Crystal & System & Method & Remark & Result \\
\hline
α-cristobalite SiO$_2$ (101) with silanol number α$_{OH}$ = 4.9 nm⁻² (single silanols) & Si atom (in Cl4Si2; bonded to Cl and Si, and to O of the surface) of the adsorbed product of the step O-Si(SiCl3)Cl2* + H → O-Si(SiCl3)Cl* + HCl (earlier: Si2Cl6 binds at O-H and loses Cl as HCl; SiCl3 = trichlorosilyl), coverage 0.61 per nm² & HSE06 ΔSCF on r²SCAN+rVV10 geometries & its lab check passed, but had no case like this; the product may have lower forms & binding energy E$_b$ of the silicon 2p3/2 level with respect to the vacuum level of the surface without adsorbates (calibrated to one measured line) 107.87 eV; ΔE$_B$(Si 2p3/2) relative to the substrate line -0.82 eV \\
bare Si(100), with buckled dimers (p(2×2)) & surface Si atom (bonded to 3 Si, and to Si of the adsorbate; 0.3 Å below the adsorbate-free surface's top heavy atom) beside reacted SiCl4 (split into Cl3Si (on Si) and Cl (on Si)), coverage 0.85 per nm² & r²SCAN ΔSCF on r²SCAN+rVV10 geometries & its lab check passed, but had no case like this; other products may be lower & binding energy E$_b$ of the silicon 2p3/2 level with respect to the vacuum level of the surface without adsorbates (calibrated to one measured line) 104.47 eV; ΔE$_B$(Si 2p3/2) relative to the substrate line 0.23 eV; initial-state component of the Si 2p3/2 binding energy shift with respect to the substrate line 0.13 eV; final-state contribution to the Si 2p3/2 core-level shift relative to the substrate peak 0.10 eV \\